DFT results

a-InGaZnO (In:Ga:Zn = 1:4:1), Zn atom (bonded to 4 O at 1.91 to 2.08 Å), pristine, quenched model 7; LAK on r2SCAN geometries (remark: such values missed their lab check; a learned potential made the glass); ⁶⁷Zn quadrupole coupling C_Q (eQV_zz/h): 50.3 MHz
isolated Ti adatom on 2% biaxially compressed free-standing monolayer 2H-MoS$_2$; dielectric-dependent range-separated hybrid r2SCAN (remark: the same atoms are lower as another defect; such values missed their lab check); (+1/0) defect level above the top of the valence band: 1.76 eV; (+1/0) defect level below the bottom of the conduction band: 1.25 eV; (+1/0) charge transition level relative to the vacuum level: -4.81 eV; (0/−1) defect level above the top of the valence band: 2.65 eV; (0/−1) defect level below the bottom of the conduction band: 0.36 eV; (0/-1) charge transition level relative to the vacuum level: -3.92 eV
Ni in Fm-3m, No. 225, bromine interstitial (Br$_{i}$), ferromagnetic state, in equilibrium with 1 bar HBr and 1 bar H$_2$, in the absence of compound formation; r2SCAN on rescaled RPBE geometries (remark: not checked against measurements; the small cell strains the interstitial, raising its energy; this functional tends to overestimate metals' moments); log10 of the bromine solubility (atoms per host atom) at 100 °C: -105.2; log10 of the bromine solubility (atoms per host atom) at 400 °C: -60.4; log10 of the bromine solubility (atoms per host atom) at 800 °C: -39.5
Hf(NH2)Cp adsorbed on Hf/N-terminated HfN(100); rev-vdW-DF2 (remark: this method missed its lab check); formation energy referenced to solid Hf and gas-phase CH$_4$, NH$_3$ and H$_2$: 2.86 eV
zinc blende AlAs, aluminum vacancy defect (Vac$_{Al}$), net spin moment: 1 μB for charge -2, 0 μB for charge -3; DFT-HSE06 (remark: such values missed their lab check); emission FWHM at 0 K for electron capture in charge state -2: 0.19 eV; free-to-bound emission linewidth at 0 K (hole capture in charge state -3): 0.15 eV
substitutional C on the Si site near the interface of SiO$_2$ on the polar faces of 4H-SiC, model 3, Si face ((0001)) of 4H-SiC in contact with SiO$_2$, interface 1, 0.8 Å in on the 4H-SiC side, 3 C + 1 O neighbours bonded; TASK (remark: one site in one model; its rebonding leaves an atom further out short of a bond; the same calculation in HSE06 missed its lab check); effective correlation energy U for defect charge q = +1: 0.06 eV
HfSiO$_4$ in I4$_1$/amd, No. 141, silicon antisite on the hafnium site complexed with substitutional aluminum on the silicon site (Si$_{Hf}$–Al$_{Si}$), charge -1, atom: Al with 4 O at 1.74 to 1.78 Å, part of the defect; DFT-r2SCAN; net Bader charge on Al in the ground state: 2.47 e
pre-reaction complex of the gas-phase protolysis IrCl3 + HN(CH3)2 → Ir(N(CH3)2)Cl2 + HCl, multiplicity = 3; ωB97X-D3(BJ); scissile Ir–Cl bond distance: 2.26 angstrom; Ir–Cl Mayer BO (bond cleaved in the reaction): 0.92; scissile H–N bond distance: 1.02 angstrom; H–N Mayer BO (bond cleaved in the reaction): 0.94; Ir–N distance (bond formed in the reaction): 2.10 angstrom; Mayer bond order (MBO) of the Ir–N bond created during the reaction: 0.54
Al(CH3)2Cp adsorbed on Al-terminated D023-ZrAl3(110); rev-vdW-DF2 (remark: this method missed its lab check on binding energies; some starts fell apart, so it may be short-lived); ΔG of adsorption at 200 °C and a pressure of 10 Pa, harmonic adsorbate model: 0.03 eV; ΔG of adsorption at 300 °C and a pressure of 10 Pa, harmonic adsorbate model: 0.33 eV; ΔG of adsorption at 400 °C and a pressure of 10 Pa, harmonic adsorbate model: 0.63 eV
OH-terminated α-cristobalite SiO$_2$(101) bearing 4.9 single Si–OH groups per square nanometer, C atom (in C4H10O2Sb; bonded to 2 H, O and C; C-O 1.44 Å, C-C 1.51 Å) of the adsorbed product of the step O-H* + Sb(OEt)3 → O-Sb(OEt)2* + EtOH, adsorbate coverage of 0.61 per nm²; r2SCAN ΔSCF on r2SCAN+rVV10 geometries (remark: not checked against measurements; the product may have lower forms); initial-state part of the C 1s shift (relative to C bonded to 2 H, O and C in gaseous Sb(OEt)3): 0.66 eV
AlTi$_2$N in P6$_3$/mmc, No. 194, (10-10) surface, MAX-phase structure, 15.5 Å slab, relaxed in the 1×1 cell, a corrugated cut whose sides interlock by 0.86 Å, with Al outermost on both sides, for the outermost Al atom; DFT-r2SCAN; outward displacement from the ideal bulk position: -0.22 angstrom; magnitude of the lateral shift from the unrelaxed bulk position: 0.00 angstrom; Bader charge: -0.71 e; closest Al-Ti contact: 2.808 angstrom
RuAl in Pm-3m, Re migration by the vacancy mechanism, on Al's site, paired with a vacancy of Al; optB86b-vdW on r2SCAN geometries (remark: not checked against measurements; activation energies built on it missed their lab check); activation energy for migration in three dimensions: 4.51 eV; E$_{saddle}$,max (solute hops) − E$_{min}$ (solute–vacancy pair): 4.51 eV
4H-SiC, oxygen interstitial complexed with substitutional gallium on the silicon site (O$_{i}$–Ga$_{Si}$), 4H polytype, charge 0, spin 1/2, on the quasi-cubic site of Si, about Cs symmetry, nucleus: Si with 1 O at 1.65 Å and 3 C at 1.84 to 1.85 Å, 2.63 Å from the atom with the most spin; PBEsol on HSE06 geometries (remark: the isotropic part lacks core polarization); Si-29 contact hyperfine constant: -62.1 MHz; ²⁹Si anisotropic hyperfine parameter b (with A∥ = a + 2b): -3.91 MHz
Sn(CH$_3$)$_4$ + PH$_3$ → Sn(CH$_3$)$_3$(PH$_2$) + CH$_4$ protolysis transition state in the gas phase, singlet-state reaction; ωB97X-D3(BJ); bond-forming H···C distance: 1.35 angstrom; Mayer's bond order for the nascent hydrogen-carbon bond: 0.43
pre-reaction complex of the gas-phase protolysis PtF6 + (CH3)2NNH2 → Pt(CH3N(CH3)NH)F5 + HF, multiplicity = 3; PBE0-D3(BJ)//ωB97X-D3(BJ) (remark: not checked against measurements; strong spin-orbit coupling is left out); 298 K enthalpy referenced to the isolated reactants: -342.4 kJ mol⁻¹
CH$_3$CH$_2$O on the methylcyclopentadienyl-modified Rh(111) slab (initial MeCp surface density 1.9 per nm²), periodic surface cell of 1.57 square nanometres; rev-vdW-DF2; smallest bond length between O of the adsorbate and Rh of the surface: 2.13 angstrom; longest C–H bond in the adsorbed species: 1.11 angstrom; carbon–carbon bond length in the adsorbate: 1.52 angstrom; length of the C–O bond in the adsorbed state: 1.43 angstrom
IrAl$_3$ in P6$_3$/mmc, No. 194, isolated [2-1-10] wire in vacuum, 0.85 nm in diameter,, modeled as a periodic Al$_{12}$Ir$_4$ cell of 16 atoms; RPBE on rescaled r2SCAN geometries (remark: this method missed its lab check on elements' work functions; partly reconstructed from the ideal cut); work function Φ: 3.95 eV
aqueous Zr–N bond cleavage by HF and H$_3$O⁺ in the Zr(OH)$_3$-NHZr(OH)$_3$ cluster model of an oxidized zirconium nitride surface, with 3 extra waters treated explicitly, 1 mol L⁻¹ preassembled etchant, metal first coordinates the incoming group; ωB97M-V/C-PCM//B3LYP-D4 (remark: this method missed its lab check; includes the metal's uptake of water; the metal may hold too few waters; forms with a further bridge, which can be much lower, were left out); Gibbs free energy of the reactant complex relative to the separated reactants at 25 °C: -262.7 kJ mol⁻¹; ΔG(separated reactants → intermediate) at 25 °C, with the bond still intact and a new ligand other than water on the metal: -312.8 kJ mol⁻¹; Gibbs free energy of TS2 (Zr–N bond cleavage with 2 H transfers) relative to the separated reactants at 25 °C: -255.5 kJ mol⁻¹; Gibbs energy ΔG of the post-reactive complex relative to the reactants at infinite separation (25 °C): -398.1 kJ mol⁻¹
anatase (TiO$_2$), substitutional nickel on the titanium site (Ni$_{Ti}$), net spin moment: 1 μB for charge -1, 2 μB for charge -2; HSE06 + one-dimensional multiphonon theory (remark: a lower electronic state was found; the host also self-traps holes; from an extrapolated curve; other routes probably dominate; such values missed their lab check badly, and real capture can be far faster); direct non-radiative multiphonon capture cross-section for holes at 300 K, defect initially in charge state -2: 2.9e-17 cm²; direct non-radiative multiphonon capture cross-section for holes at 150 K, defect initially in charge state -2: 5.3e-17 cm²; direct non-radiative multiphonon capture cross-section for holes at 450 K, defect initially in charge state -2: 2.1e-17 cm²; direct multiphonon hole capture coefficient at 300 K for the defect in charge state -2: 2.8e-10 cm³/s; E$_a$ of the hole-capture cross-section σ$_p$(T) around 300 K (initial charge state q = -2): -0.02 eV
In-Zn-O in the amorphous phase (In:Zn at. ratio 5:1), O atom (bonded to 3 In and 1 Zn at 2.05 to 2.33 Å), pristine, quenched model 7; LAK on r2SCAN geometries (remark: such values missed their lab check; a learned potential made the glass); ¹⁷O quadrupolar coupling constant C_Q: 1.64 MHz
W interstitial defect in hydrogenated a-C with 36 at.% H, q = +1 e, Fermi level in mid-gap, arithmetic mean over the global-minimum sites of the cells; DD-PBE0 on r2SCAN geometries (remark: not checked against measurements; the glass is a bond-switching model; the glass settled further in some cells); incorporation energy relative to an isolated W atom: -3.31 eV
GaN(0001) with every outermost Ga singly capped (NH$_2$:NH$_3$ = 3:1), after adsorptive uptake of 3.8 HF nm⁻², in-plane supercell area: 1.05 nm2; r2SCAN+rVV10 (remark: the polar slab has an unscreened field); mean net atomic charge (Bader) of added H with 1 N neighbours: 0.35 e; average H–N distance for added H with 1 bonded N neighbours: 1.013 angstrom
amorphous InGaZnO4 (cooled at 270 K/ps), O atom (bonded to 3 In; 2.24 Å from the defect) at an O vacancy with one H 4.0 Å away (charge -1; as H on metal; the missing O was bonded to 2 In and 1 Ga; the metals nearest to the vacant site are Zn at 1.7 Å, In at 2.0 Å, In at 2.5 Å, Zn at 3.0 Å and Ga at 3.5 Å); LAK on r2SCAN geometries (remark: such values missed their lab check; a learned potential made the glass; it may ionize in a larger cell; metals trap two of the electrons, and in HSE06 such forms are almost never as stable as charge +1); ¹⁷O quadrupolar coupling constant C_Q: 5.22 MHz
elementary step Al(C$_2$H$_5$)$_2$* + NiCl$_2$* → Al(C$_2$H$_5$)$_2$Cl* + NiCl* on Al-terminated NiAl(100); rev-vdW-DF2 (remark: this method puts whole depositions too far uphill); ΔE$_r$ (each adsorbed species calculated separately): 0.10 eV